Simulation summary

compound; system; method; remark; result
adsorbed TaCl on Si-terminated TaSi2(10-12); -; rev-vdW-DF2; -; "q_Bader(ads) 0.54 e; change in work function due to adsorption of one adsorbate per 1.53 nm² 0.13 eV; highest harmonic vibrational frequency of the adsorbate 366 cm⁻¹"
Al(CH3) on Al/Sc-terminated Al3Sc(111) at an initial Al adatom coverage of 13.8 × 10¹⁴ cm⁻²; simulation cell of 1.16 nm² in the surface plane; rev-vdW-DF2; -; "q_Bader(ads) 0.57 e; adsorption-induced work function shift Δφ -0.05 eV; highest harmonic vibrational frequency of the adsorbate 3021 cm⁻¹"
HfCp(NMe2)3 adsorbed on α-quartz SiO2(0001) with 9.7 geminal silanols per nm²; coverage 0.70 per nm², intact; r2SCAN+rVV10; at best metastable, as a reacted form is lower in r2SCAN+rVV10; "total Bader charge summed over the adsorbate atoms, net of nuclear charge 0.08 e; vacuum level shift upon adsorption -0.53 eV"
CH3CH2CH bound to the Si-terminated (210) face of HfSi (unit cell with b < c < a); -; rev-vdW-DF2; -; "q_Bader(ads) -1.18 e; change in work function due to adsorption of one adsorbate per 1.07 nm² -0.46 eV; highest harmonic vibrational frequency of the adsorbate 3015 cm⁻¹"
HCO on the (0001) surface of ruthenium precovered with 9.8 CO species per nm²; simulation cell of 1.02 nm² in the surface plane; rev-vdW-DF2; -; "q_Bader(ads) -0.41 e; adsorption-induced work function shift Δφ -0.05 eV; highest harmonic vibrational frequency of the adsorbate 2885 cm⁻¹"
SiCl4 on AlN(0001) terminated by a 3:1 mix of OH and H2O on the top Al atoms; associative (non-dissociative) adsorption at 1.00 nm⁻²; r2SCAN+rVV10; "partly dissociated, with a bond stretched by over 18%; the slab has an unscreened polarization field; the surface is metastable, as it has a lower form; a bond of the surface opens"; "total Bader charge summed over the adsorbate atoms, net of nuclear charge 0.10 e; vacuum level shift upon adsorption 1.11 eV"
CHCHCHC(CH)CHC adsorbed on the Rh(111) surface; -; rev-vdW-DF2; -; "q_Bader(ads) -0.73 e; change in work function due to adsorption of one adsorbate per 1.01 nm² -0.96 eV; highest harmonic vibrational frequency of the adsorbate 3053 cm⁻¹"
CH3C(CH2)N/NiSi(010) (Ni/Si-terminated, axis convention b < a < c); -; rev-vdW-DF2; -; "q_Bader(ads) -1.48 e; change in work function due to adsorption of one adsorbate per 1.16 nm² -0.72 eV; highest harmonic vibrational frequency of the adsorbate 3033 cm⁻¹"
MoHCp adsorbed on Mo/N-terminated β-Mo2N(001); -; rev-vdW-DF2; -; "q_Bader(ads) -0.26 e; change in work function due to adsorption of one adsorbate per 1.08 nm² -0.37 eV; highest harmonic vibrational frequency of the adsorbate 3154 cm⁻¹"
NMe3 adsorbed on bare Ge(100), with buckled dimers (p(2×2)); coverage 0.78 per nm², intact; r2SCAN+rVV10; -; "total Bader charge summed over the adsorbate atoms, net of nuclear charge 0.11 e; vacuum level shift upon adsorption -0.93 eV"
Mo((CH3)3CN)2(N(CH3)2)2 adsorbed on Mo(110) precovered with 24.0 B per nm²; simulation cell of 1.75 nm² in the surface plane; rev-vdW-DF2; the search may have missed a lower arrangement of the layer; "q_Bader(ads) -0.17 e; adsorption-induced work function shift Δφ -1.64 eV; highest harmonic vibrational frequency of the adsorbate 3071 cm⁻¹"
SiFI adsorbed on the silicon-terminated (021) face of the C49 polymorph of TiSi2 (a axis shortest, b axis longest); -; rev-vdW-DF2; -; "q_Bader(ads) -0.15 e; change in work function due to adsorption of one adsorbate per 1.36 nm² 0.12 eV; highest harmonic vibrational frequency of the adsorbate 798 cm⁻¹"
N2H4 adsorbed on hydroxylated bixbyite Y2O3(111), with 3.1 bridging OH per nm²; coverage 0.52 per nm², intact; r2SCAN+rVV10; -; "total Bader charge summed over the adsorbate atoms, net of nuclear charge 0.01 e; vacuum level shift upon adsorption -0.34 eV"
tailed-C7 adsorbed on Ir(211); tailed-C7: a ring of six bare carbon atoms with a seventh on it; rev-vdW-DF2; -; "q_Bader(ads) -1.03 e; change in work function due to adsorption of one adsorbate per 1.09 nm² -0.05 eV; highest harmonic vibrational frequency of the adsorbate 1287 cm⁻¹"
Si2H6 adsorbed on Si-terminated tetragonal MoSi2(112) precovered with 19.4 Mo per nm²; 1.24 nm² cell; rev-vdW-DF2; "the surface itself rearranges; the layer rearranges into a lower form than its reference; an adsorbed state may be short-lived; it may split as it lands"; "q_Bader(ads) -0.76 e; adsorption-induced work function shift Δφ 0.42 eV; highest harmonic vibrational frequency of the adsorbate 2161 cm⁻¹"
CH2 adsorbed on Ru/Si-terminated CsCl-type RuSi(110); -; rev-vdW-DF2; -; "q_Bader(ads) -0.96 e; change in work function due to adsorption of one adsorbate per 0.97 nm² -0.26 eV; highest harmonic vibrational frequency of the adsorbate 2989 cm⁻¹"
H2O/NiO(100), clean surface; associative (non-dissociative) adsorption at 0.73 nm⁻²; r2SCAN+rVV10; no Hubbard U; "total Bader charge summed over the adsorbate atoms, net of nuclear charge 0.04 e; vacuum level shift upon adsorption -0.08 eV; adsorbate spin magnetic moment from Hirshfeld partitioning (absolute value) 0.03 Bohr magnetons"
Ti(OMe)4 adsorbed on bare Co(0001); coverage 0.68 per nm², intact; r2SCAN+rVV10; -; "total Bader charge summed over the adsorbate atoms, net of nuclear charge -0.45 e; ΔWF on adsorption -1.05 eV; adsorbate spin magnetic moment from Hirshfeld partitioning (absolute value) 0.31 Bohr magnetons"
EtOH adsorbed on bare monoclinic HfO2(-111); associative (non-dissociative) adsorption at 0.76 nm⁻²; r2SCAN+rVV10; -; "total Bader charge summed over the adsorbate atoms, net of nuclear charge 0.00 e; vacuum level shift upon adsorption -0.48 eV"
CO-precovered (3.6 nm⁻²), Si-terminated CoSi2(111) with adsorbed CO2; simulation cell of 1.12 nm² in the surface plane; rev-vdW-DF2; -; "q_Bader(ads) -1.43 e; adsorption-induced work function shift Δφ 0.17 eV; highest harmonic vibrational frequency of the adsorbate 1314 cm⁻¹"
GaMe3 adsorbed on bare TiN(100); coverage 0.86 per nm², intact; r2SCAN+rVV10; -; "total Bader charge summed over the adsorbate atoms, net of nuclear charge -0.15 e; ΔWF on adsorption 0.20 eV"
Ti(NMe2)4 adsorbed on hydroxylated anatase TiO2(001), with 4.7 terminal OH per nm²; associative (non-dissociative) adsorption at 0.78 nm⁻²; r2SCAN+rVV10; "the real surface's reconstruction is left out; at best metastable, as a reacted form is lower in r2SCAN+rVV10"; "total Bader charge summed over the adsorbate atoms, net of nuclear charge 0.30 e; vacuum level shift upon adsorption -1.36 eV"
Cl2 precursor or reactant on an unpassivated α-Al2O3(0001) surface; associative (non-dissociative) adsorption at 0.73 nm⁻²; r2SCAN+rVV10; at best metastable, as a reacted form is lower in r2SCAN+rVV10; "total Bader charge summed over the adsorbate atoms, net of nuclear charge -0.17 e; vacuum level shift upon adsorption 0.01 eV"
SiHOCH(CH2N(CH3)2)(CH3) adsorbed on Cu(111); -; rev-vdW-DF2; -; "q_Bader(ads) 0.19 e; change in work function due to adsorption of one adsorbate per 0.9 nm² -1.03 eV; highest harmonic vibrational frequency of the adsorbate 3075 cm⁻¹"